PBEsol on HSE06 geometries gives Ir on Si's site in diamond cubic Si (space group Fd-3m) (charge 0, spin 1/2, about C3v symmetry, nucleus: Si with 4 Si at 2.35 to 2.36 Å, 7.62 Å from the atom with the most spin, mean of 3 alike) a net spin on the atom (in its Voronoi cell) of 0.009 electrons.